## monoclinic ZrO2 [P21/c], Nb–H defect pair (Nb_{Zr}–H_{i}), charge +1, spin 1/2, about C1 symmetry, nucleus: Zr with 7 O at 2.05 to 2.28 Å, 3.43 Å from the atom with the most spin
HSE results
remark: not checked against measurements
⁹¹Zr nuclear quadrupole coupling constant (NQCC): -24.9 MHz
EFG asymmetry parameter η: 0.14

## non-crystalline In-Ga oxide of metal composition In:Ga = 2:1, O atom (bonded to 1 In and 2 Ga; to 2 In and 2 Ga without the defect; 2.84 Å from the defect) at an O vacancy (charge +2; the missing O was bonded to 1 In and 2 Ga; nearest metals Ga at 2.1 Å, In at 2.2 Å, Ga at 2.6 Å, Ga at 2.8 Å and In at 3.6 Å)
HSE06 on r2SCAN geometries results
remark: such values missed their lab check; a learned potential made the glass; includes a lasting rearrangement of the glass
¹⁷O C_Q: 5.17 MHz

## one Mn atom on free-standing monolayer 1H-MoSe2 with two neighbouring empty Se columns
r2SCAN+rVV10 results
remark: not checked against measurements; the path didn't fully converge; a trap on the path costs more to leave; assumes that the spin changes freely; leaving the opening costs more
energy barrier for passing through the monolayer from the landing site: 0.31 eV

## Mg and Si co-doped wurtzite AlN (8.33% and 8.33% of cation sites, respectively), (0001) film at -2% biaxial strain, one quasi-random Al40Mg4Si4N48 cell, uniform polarization reversal through the layered hexagonal structure
r²SCAN results
remark: not checked against measurements
polarization switching barrier: 583.1 meV per formula unit
energy difference between the reversed and initial states at fixed dopant positions: 2.1 meV per formula unit
ferroelectric polarization P_s along c, half of the total reversal 2P_s: 144.5 μC/cm²

## amorphous mixed oxide of indium, gallium and zinc in the atomic proportions 5:1:3, O atom (bonded to 2 In and 1 Zn; 2.90 Å from the defect) at an O vacancy holding one H (charge -1; as H on metal; the missing O was bonded to 4 In; nearest metals In at 1.7 Å, In at 1.8 Å, In at 2.2 Å, In at 2.4 Å and Zn at 3.2 Å)
LAK on r2SCAN geometries results
remark: such values missed their lab check; a learned potential made the glass; it may ionize in a larger cell; metals trap two of the electrons, and in HSE06 such forms are almost never as stable as charge +1; the sign means little, as η is near 1
¹⁷O C_Q: 4.27 MHz

## amorphous In-Ga-Zn oxide (In:Ga:Zn = 1:4:1), O atom (bonded to 1 In and 2 Ga; 3.24 Å from the defect) at an O vacancy (charge 0; the missing O was bonded to 2 Ga and 1 Zn; nearest metals Ga at 1.5 Å, Ga at 1.6 Å, Zn at 2.2 Å, Zn at 3.6 Å and Zn at 3.6 Å)
HSE06 on r2SCAN geometries results
remark: such values missed their lab check; a learned potential made the glass
¹⁷O C_Q: 5.93 MHz

## near-interfacial B atom occupying one Si site in a stack of SiO2 on the polar planes of 4H-SiC, 1.5 Å into the 4H-SiC from interface 2, the C face, (000-1), of 4H-SiC against SiO2, at a site bonded to 4 C
HSE results
remark: one site in one model; this method missed its lab check
vertical (+1 → 0) level relative to the valence band maximum of 4H-SiC: 1.50 eV
energy gained by relaxing the defect in charge state 0 from the geometry of charge state +1: 0.78 eV
vertical (0 → +1) level relative to the valence band maximum of 4H-SiC: 0.06 eV
energy gained by relaxing the defect in charge state +1 from the geometry of charge state 0: 0.65 eV
ΔQ = (Σ m_i ΔR_i²)^½ between charge states +1 and 0: 1.7 amu^½ Å

## TiO2 [P42/mnm], rutile-type structure, in tension along [100], other stresses relaxed
r²SCAN results
tensile stress (true) at 1% extension: 1.53 GPa

## uncovered (100) face of Si0.5Ge0.5, reconstructed into asymmetric dimers with primitive (2×2) periodicity, Cl atom (in Cl3Ti; bonded to Ti) of reacted TiCl4 (split into Cl3Ti (on Ge and Si) and Cl (on Si)), coverage 0.82 per nm²
r2SCAN on r2SCAN+rVV10 geometries results
remark: one random arrangement of the alloy; other products may be lower
net Bader charge of the chlorine atom in the ground state: -0.52 e

## α-cristobalite SiO2(101) with 4.9 single silanols per nm², reaction O-WF3(OH)2* + H2O → O-WF2(OH)3* + HF (co-reactant's ligand exchange; following O-H* + WF6 → O-WF5* + HF and then O-WF5* + H2O → O-WF4(OH)* + HF and then O-WF4(OH)* + H2O → O-WF3(OH)2* + HF; the grafted W is bonded to one O of the surface), 1.63 nm² cell
transition-state theory on r2SCAN+rVV10 results
remark: this method missed its lab check on barriers; a higher saddle may lie on the way; the products lie above the transition state
base-10 logarithm of the forward reaction rate (s⁻¹ per vacant site) for the gaseous reactant at 1 Torr and 100 °C: -1.9
base-10 logarithm of the forward reaction rate (s⁻¹ per vacant site) for the gaseous reactant at 1 Torr and 200 °C: -1.2
base-10 logarithm of the forward reaction rate (s⁻¹ per vacant site) for the gaseous reactant at 1 Torr and 300 °C: -0.8
base-10 logarithm of the forward reaction rate (s⁻¹ per vacant site) for the gaseous reactant at 1 Torr and 400 °C: -0.4
log10 k for the surface reaction of the adsorbed reactant (k in s⁻¹, 100 °C): -1.6
log10 k for the surface reaction of the adsorbed reactant (k in s⁻¹, 200 °C): 1.3

## a (001) superlattice of rock-salt MgO and ZnO, 1 and 1 cation planes in turn, stress-free, space group P4/mmm, pseudocubic axes a ≤ b, single domain at 0 K and fixed strain
GGA-PBEsol results
remark: not checked against measurements; r2SCAN+rVV10 misses the rise in permittivity seen in real (Be,Mg)O films
effective dielectric permittivity across the layers for a field swing of ±1 MV/cm: 15.9
change in cross-plane polarization from 0 to 1 MV/cm: 1.32 μC/cm²
dielectric energy density under a field of 1 MV/cm applied normal to the layers: 0.66 J/cm³

## AlN, substitutional Tc impurity at the Al site (Tc_{Al}), charge +2, spin 1, about C3v symmetry, nucleus: N with 1 Tc at 1.89 Å and 3 Al at 1.95 to 1.97 Å, 1.89 Å from the atom with the most spin, mean of 3 alike
DD-PBE0 on HSE06 geometries results
isotropic hyperfine parameter A_iso of ¹⁴N: -1.12 MHz
¹⁴N dipolar HFCC A_dip (A∥ = A_iso + 2A_dip): -1.73 MHz
¹⁴N NQCC: 1.29 MHz
local spin population from Voronoi analysis: 0.085 electrons

## zinc-blende BP [F-43m], substitutional H impurity at the P site (H_{P}), charge +2, H relaxed off the site, no free-carrier scattering, 1e20 defects/cm³
r2SCAN + T-matrix and Boltzmann transport results
remark: this method missed its lab check on dopants that give free carriers
lattice thermal conductivity at 300 K with a boundary scattering length of 20 nm: 22.5 W m-1 K-1
lattice thermal conductivity at 300 K with a boundary scattering length of 100 nm: 43.9 W m-1 K-1
lattice thermal conductivity at 300 K with a boundary scattering length of 1000 nm: 75.0 W m-1 K-1

## F grain boundary diffusion along the Σ9 (114)[1-10] symmetric tilt boundary in fcc Ir
r²SCAN results
remark: this method missed its lab check
ΔE_sub of F relative to the most stable F state there: 0.00 eV
energy of the F–vacancy pair on the Ir lattice sites above the F ground-state configuration there: 0.52 eV
interstitial fluorine energy relative to the most stable fluorine state there: 0.69 eV

## ordered Ga0.5Al0.5Sb [P-4m2], substitutional I impurity at the Sb site (I_{Sb}), an ordered alloy
DD-RSH-CAM results
d_NN(I–Al) at q = 0: 2.77 Å
off-center displacement of I (charge state 0): 0.08 Å

## fluorinated monoclinic HfO2(-111) surface (18.3 F/nm²), surface Hf atom (bonded to 4 O and 4 F; 2.4 Å below the adsorbate-free surface's top heavy atom; one of 3 alike) beside intact adsorbed Ta(NMe2)5, coverage 0.76 per nm²
HSE06 ΔSCF on r2SCAN+rVV10 geometries results
remark: its lab check passed, but had no case like this; the surface is metastable, as it has a lower form; its calibration, in a metal, may not carry over; a bond of the surface opens; less sure, as electrons probably drifted into a level that the hole pulls down; less sure for a transition metal in a compound
binding energy E_b of the hafnium 4f7/2 level with respect to the vacuum level of the surface without adsorbates (calibrated to one measured line): 24.69 eV

## hydroxylated (0001) surface of hexagonal La2O3 with 10.0 OH groups per nm², F atom (bonded to 3 La of the surface) of reacted F2 (split into 2 × F (on La)), coverage 0.83 per nm²
r2SCAN ΔSCF on r2SCAN+rVV10 geometries results
remark: its lab check passed, but had no case like this; one of several forms of this termination; the surface is metastable, as it has a lower form; other products may be lower; a little less sure, as it converged slowly
binding energy E_b of the fluorine 1s level with respect to the vacuum level of the surface without adsorbates (calibrated to one measured line): 687.49 eV

## wurtzite GaN with Mg on 12.5% of the cation sites and W on 4.17% of the cation sites, stress-free, one quasi-random Ga40Mg6W2N48 cell, lowest unconstrained path found for polarization reversal in 48 formula units
LDA results
remark: not checked against measurements
polarization switching barrier: 101.1 meV per formula unit

## reactant-side complex (gas-phase protolysis, WO(OH)3F + H2O → WO(OH)4 + HF), singlet
PBE0-D3(BJ)//ωB97X-D3(BJ) results
remark: not checked against measurements
enthalpy relative to the separated reactants at 298 K: -43.7 kJ/mol

## reactant complex of the gas-phase reaction MoCp2 + Si(OOH)(OSiH3)3 → MoH(OOSi(OSiH3)3)Cp2, triplet; second reactant: a molecular model of a hydroperoxide; surface modeled: silica
ωB97M-V//ωB97X-D3(BJ) results
remark: not checked against measurements
enthalpy relative to the separated reactants at 298 K: -44.5 kJ/mol

## gaseous HfCl3(NiPr2), name: trichloro(diisopropylamido)hafnium
G0W0@ωB97X-D3(BJ)//ωB97X-D3(BJ) results
remark: not checked against measurements
binding energy of occupied level 7, counted from the highest, with levels of like energy grouped: 12.3 eV
binding energy of occupied level 8, counted from the highest, with levels of like energy grouped: 12.6 eV
binding energy of occupied level 9, counted from the highest, with levels of like energy grouped: 12.7 eV
binding energy of occupied level 10, counted from the highest, with levels of like energy grouped: 13.1 eV
binding energy of occupied level 11, counted from the highest, with levels of like energy grouped: 13.3 eV
binding energy of occupied level 12, counted from the highest, with levels of like energy grouped: 14.0 eV

## gaseous W(CO)4(PMe3)⁻, doublet, anion of: tetracarbonyl(trimethylphosphine)tungsten
ωB97X-D3(BJ) results
energy of zero-point vibrations: 4.011 eV

## Pt2Al3 [P-3m1], substrate-free layer, 1.06 nm thick, parallel to the (01-12) plane, 15 atomic layers
r²SCAN results
remark: not checked against measurements
excess energy with respect to bulk at 0 K: 0.315 eV atom⁻¹
energy relative to bulk, normalised to the nominal surface area (T = 0 K): 1.68 J m-2

## alpha-Al2O3, Zn–Zn defect pair (Zn_{Al}–Zn_{Al}), charge -1, spin 1/2, about C1 symmetry, nucleus: Zn with 6 O at 1.93 to 2.16 Å, part of the defect, 1.96 Å from the atom with the most spin
HSE results
remark: HSE06, which gave the structure, may spread the hole too far
C_Q(⁶⁷Zn): 16.6 MHz
EFG asymmetry parameter η: 0.73
local spin population from Voronoi analysis: 0.041 electrons
spin-up minus spin-down s occupation in the atom's PAW sphere: -0.007 electrons
d-projected spin magnetization within the atom's PAW sphere: 0.050 electrons

## S-covered 4H-SiC(11-20) (bare starting surface, 0.9 S nm⁻²), removal of one surface atom as SiS(g), 1.07 nm² cell
rev-vdW-DF2//r2SCAN+rVV10 results
remark: not checked against measurements; an upper bound
energy required for removal at the least strongly held site found, any ligands being taken from the surface: 4.75 eV

## substitutional Nb on an Hf site near the amorphous HfO2/amorphous SiO2 interface, 0.2 Å into the amorphous HfO2 from interface 2, at a site bonded to 7 O
r²SCAN results
remark: one site in one model; includes a wider rearrangement of the stack; not converged with the cell's size; the same calculation in HSE06 missed its lab check
effective correlation energy U for defect charge q = -2: -0.44 eV
effective correlation energy U for defect charge q = -3: 1.29 eV

## glassy InGaZnO4, In atom (bonded to 6 O; 3.31 Å from the defect) at an O vacancy (charge +2; the missing O was bonded to 3 In; nearest metals In at 2.1 Å, In at 2.2 Å, In at 2.4 Å, Ga at 3.2 Å and In at 3.3 Å)
LAK on r2SCAN geometries results
remark: such values missed their lab check, which had only other elements; a learned potential made the glass
¹¹⁵In NQCC (C_Q): 120 MHz

## amorphous mixed oxide of indium, gallium and zinc in the atomic proportions 1:1:2, O atom (bonded to 2 In and 2 Zn; 3.29 Å from the defect) at an O vacancy (charge 0; the missing O was bonded to 2 In, 1 Ga and 1 Zn; nearest metals Ga at 1.6 Å, In at 1.9 Å, Zn at 2.3 Å, In at 2.7 Å and Ga at 3.0 Å)
LAK on r2SCAN geometries results
remark: such values missed their lab check; a learned potential made the glass; includes a lasting rearrangement of the glass
¹⁷O C_Q: 1.46 MHz

## Ge(100)-(2×1), with one OH and one H on each dimer, and every OH on the same side of the row, etch step (*Ge)2(*GeH)Ge(OH) + HCl(g) → (*Ge)(*GeH)GeCl(OH) + *GeH (HCl breaking the Ge-Ge back bond), at the Ge that starts bonded to O at 1.80, Ge at 2.44, Ge at 2.45 and Ge at 2.52 Å, whose 2.45 Å bond breaks, 1.28 nm² cell
r2SCAN+rVV10 results
remark: not checked against measurements
reaction energy from separated reactants to product: -0.21 eV
energy change on forming the product from the separated reactants at the most favourable site identified: -0.30 eV

## Ta2AlC [P63/mmc], Cd interstitial defect (Cd_{i})
PBEsol on r2SCAN geometries results
remark: not checked against measurements; it pushes an atom of Al off its site
heat of solution of Cd from bulk cadmium: 3.02 eV

## N vacancy close to the Si(001)/Si3N4 interface, 0.5 Å into the Si from interface 2, at a site bonded to 3 Si
HSE results
remark: one site in one model; the carrier is trapped on other atoms nearby; its rebonding leaves an atom further out short of a bond; not converged with the cell's size; this method missed its lab check
E(0/-1) − E_V, with E_V of Si: 0.43 eV
separation of the Si conduction-band bottom from the 0/-1 charge-state transition level, E_CBM − ε: 0.70 eV
ε(0/-1) − E_VBM, a-Si3N4: 1.86 eV
E_C − E_t (0/-1, a-Si3N4): 2.58 eV

## O_i near the a-ZrO2/a-Al2O3 interface, 0.2 Å into the amorphous Al2O3 from interface 2, bonded to 1 Al + 1 O + 2 Zr at charge 0, bonded to 1 Al + 2 Zr at charge -2
HSE results
remark: one site in one model; a metastable level; this method missed its lab check; includes rebonding
ΔQ = (Σ m_i ΔR_i²)^½ between charge states 0 and -1: 4.9 amu^½ Å